At the PET-OMat-S (machine-learned potential) level, BiGaCu6 (space group P-6m2) (under biaxial strain of -1% in the (0001) plane) shows a volume of 14.3 Å³ per atom. According to MACE-MPA-0 (machine-learned potential), SnSiC2 (space group P3m1) (under biaxial strain of +2.4% in the (0001) plane) has a volume of 13.9 Å³ per atom.